r2SCAN+U shifted to the HSE06 gap run on CaSnVO5 (C2/c, monoclinic) finished: refractive index at long wavelengths = 1.92, electronic permittivity = 3.70, refractive index at 589 nm = 1.97, birefringence at long wavelengths = 0.098, birefringence at 589 nm = 0.107, Abbe number = 23